PBEsol on r2SCAN geometries predicts that slip by 1/2[1-10] on (111) in TiC (titanium carbide) (space group #225) (remark: not checked against measurements) has an unstable SFE with out-of-plane relaxation only of 3976 mJ/m².

LDA on r2SCAN geometries gives slip by 1/3[2-1-10] on (0001) in GaN (space group P63mc) (in the shuffle set) (remark: not checked against measurements) an unstable SFE with out-of-plane relaxation only of 2503 mJ/m².

PBEsol on r2SCAN geometries predicts that slip by [001] on (110) in intermetallic CuBe (space group #221) (remark: not checked against measurements; the true top may lie between two points) has an unstable stacking fault energy γ_usf with in-plane relaxation also allowed of 727 mJ/m².

r2SCAN predicts that slip by 1/2[1-11] on (110) in Sn (space group #141) (remark: not checked against measurements) has an unstable SFE with out-of-plane relaxation only of 537 mJ/m², a normalized displacement at the GSFE curve maximum, with atoms relaxed only normal to the fault plane of 0.5 and an ideal shear strength (atoms relaxed only normal to the slip plane) of 4.94 GPa.